Computed values

Mg2MoO4(SeO3) [P21]
functional: r²SCAN
√⟨u²⟩ per Cartesian component for Mg at 298 K: 0.093 angstrom
√⟨u²⟩ per Cartesian component for Mo at 298 K: 0.088 angstrom
√⟨u²⟩ per Cartesian component for Se at 298 K: 0.088 angstrom
√⟨u²⟩ per Cartesian component for O at 298 K: 0.115 angstrom

Li₂Cu₂O(SO₄)₂ [P4₂, #77]
functional: r²SCAN
√⟨u²⟩ per Cartesian component for Li at 298 K: 0.146 angstrom
√⟨u²⟩ per Cartesian component for Cu at 298 K: 0.091 angstrom
√⟨u²⟩ per Cartesian component for S at 298 K: 0.088 angstrom
√⟨u²⟩ per Cartesian component for O at 298 K: 0.121 angstrom

tellurium(IV) fluoride [P2₁2₁2₁, #19]
functional: r2SCAN+rVV10
√⟨u²⟩ per Cartesian component for Te at 298 K: 0.115 angstrom
√⟨u²⟩ per Cartesian component for F at 298 K: 0.158 angstrom

MgCd₂O₃ [Cc, #9]
functional: r²SCAN
√⟨u²⟩ per Cartesian component for Mg at 298 K: 0.090 angstrom
√⟨u²⟩ per Cartesian component for Cd at 298 K: 0.105 angstrom
√⟨u²⟩ per Cartesian component for O at 298 K: 0.100 angstrom